DFT results

| formula | space group | theory | result |
|---|---|---|---|
| Ga4 Mg1 | I4/mmm | r²SCAN | absorption of a small sphere in water (400 to 700 nm) 6.6 μm²/μm³; absorption of a small sphere in water (700 to 1350 nm) 3.2 μm²/μm³ |
| Hf3Zr3FeGa2 | P-62m | r²SCAN | mean Bader charge (Hf) 0.81 e; mean Bader charge (Zr) 0.93 e; mean Bader charge (Fe) -1.96 e; mean Bader charge (Ga) -1.62 e |
| Ca2Cu2Ga | Immm | r²SCAN | computed band gap 0.00 eV |
| Ga1 Ni1 Y1 | P6̄2m | r²SCAN | absorption of a small sphere in water (400 to 700 nm) 15 μm²/μm³; absorption of a small sphere in water (700 to 1350 nm) 6.7 μm²/μm³ |